Calculated properties

FrYPo2 (P63/mmc), I substituting for Po, 6.25% I | MS0 (remark: doubtful) | total spin magnetic moment of the cell: 0.333 μ_B | highest spin magnetic moment among all atomic sites: 0.045 μ_B
GeMgO3 ilmenite, Ru substitutional on Ge (Ru_Ge), 25% Ru substitution | r2SCAN | total spin magnetic moment of the cell: 2 μ_B | highest spin magnetic moment among all atomic sites: 1.562 μ_B
ClO3PbV (Pnma, #62), neutral Pb interstitial (Pb_i), 48 atoms/cell | TM | total spin magnetic moment of the cell: 2 μ_B | highest spin magnetic moment among all atomic sites: 0.851 μ_B
Ga2MnO8W (Cmmm, #65), neutral H at an interstitial site (H_i), 24 atoms/cell | PBEsol | total spin magnetic moment of the cell: 5 μ_B | highest spin magnetic moment among all atomic sites: 2.416 μ_B
Y2VO5 (C2/c), W substituting for Y (6-fold site), 1 in 8 | r2SCAN | total spin magnetic moment of the cell: 7 μ_B | highest spin magnetic moment among all atomic sites: 1.252 μ_B
Ge3N4 (I4_1/amd, #141), Mo substitutional on Ge (Mo_Ge) (6-fold site), 1 of 12 replaced | r2SCAN+rVV10 | total spin magnetic moment of the cell: 2 μ_B | highest spin magnetic moment among all atomic sites: 1.231 μ_B
MoO3 (Pnna, #52), N substitutional on O (N_O) (next to 1 Mo), 1 of 24 replaced | r2SCAN | total spin magnetic moment of the cell: 1 μ_B | highest spin magnetic moment among all atomic sites: 0.566 μ_B
Ga2Al2P3As (Pm), neutral P vacancy (site 3 of 3), 32-atom cell | LDA (remark: doubtful) | total spin magnetic moment of the cell: 0.333 μ_B | highest spin magnetic moment among all atomic sites: 0.050 μ_B
Ag3NO3Se (R3c, #161), Bi substitutional on Se (Bi_Se), 1 of 4 replaced | r2SCAN+rVV10 | total spin magnetic moment of the cell: 1 μ_B | highest spin magnetic moment among all atomic sites: 0.142 μ_B
Bi2O12S3 (C2/c, #15), H substitutional on O (H_O) (site 1 of 6), 1 of 24 replaced | PBEsol | total spin magnetic moment of the cell: 1 μ_B | highest spin magnetic moment among all atomic sites: 0.263 μ_B
double perovskite CoO6Pb2Te (C2/m, #12), Cr substitutional on Co (Cr_Co), 1 of 4 replaced | PBEsol | total spin magnetic moment of the cell: 11.07 μ_B | highest spin magnetic moment among all atomic sites: 2.467 μ_B
cubic CaF2, Ta substitutional on Ca (Ta_Ca), 1 of 8 replaced | r2SCAN | total spin magnetic moment of the cell: 1.074 μ_B | highest spin magnetic moment among all atomic sites: 0.692 μ_B